Calculated properties

[PBEsol] NaN₃ (R3̄m), 9 GPa: relative change in volume ΔV/V0 = -20.17 %
[r2SCAN] alpha-GeTe (R3m), 0.5 GPa: relative change in volume ΔV/V0 = -1.631 %
[PBEsol] hcp Re (P63/mmc), at 10 GPa: relative change in volume ΔV/V0 = -2.387 %
[PBEsol] MgGeO₃ ilmenite, 4 GPa: relative change in volume ΔV/V0 = -2.143 %
[PBEsol] anatase TiO₂, 3 GPa: relative change in volume ΔV/V0 = -1.632 %
[PBEsol] zircon (ZrSiO₄), 20 GPa: relative change in volume ΔV/V0 = -7.329 %
[PBEsol] ilmenite-type MgSiO₃, 9 GPa: relative change in volume ΔV/V0 = -4.022 %
[PBEsol] D022 NbAl₃, 15 GPa: relative change in volume ΔV/V0 = -8.910 %
[PBEsol] Ca2N (R-3m), at 2 GPa: relative change in volume ΔV/V0 = -5.136 %
[PBEsol] L10 PtZn (P4/mmm), 2.5 GPa: relative change in volume ΔV/V0 = -1.191 %
[PBE+D3(BJ)] CdCl2-type CdBr2 (R-3m), at 4 GPa: relative change in volume ΔV/V0 = -12.04 %
[PBEsol] α-B (R3̄m), 2.5 GPa: relative change in volume ΔV/V0 = -1.108 %
[PBEsol] delta-Al₃Ni₂, 6 GPa: relative change in volume ΔV/V0 = -3.799 %
[PBEsol] wurtzite SiC, 4 GPa: relative change in volume ΔV/V0 = -1.720 %
[PBEsol] hexagonal La2O3 (P-3m1), at 8 GPa: relative change in volume ΔV/V0 = -5.952 %
[PBEsol] D022 TiAl₃, 3 GPa: relative change in volume ΔV/V0 = -2.521 %
[r2SCAN] CaCN2 (R-3m), at 10 GPa: relative change in volume ΔV/V0 = -10.64 %
[PBEsol] Y2C (R-3m), at 4.5 GPa: relative change in volume ΔV/V0 = -6.275 %
[PBEsol] NiAs-type SnCu (P63/mmc), at 2 GPa: relative change in volume ΔV/V0 = -2.016 %
[r2SCAN] TiP-type ZrAs, 4 GPa: relative change in volume ΔV/V0 = -2.955 %
[PBEsol] chalcopyrite LiGaTe₂ (I4̄2d), 1 GPa: relative change in volume ΔV/V0 = -3.107 %
[PBEsol] α-Ga, 10 GPa: relative change in volume ΔV/V0 = -11.47 %
[PBEsol] epsilon-TaN (P6̄2m), 3 GPa: relative change in volume ΔV/V0 = -0.892 %
[PBEsol] layered LiCoO2 (R-3m), at 1.5 GPa: relative change in volume ΔV/V0 = -0.954 %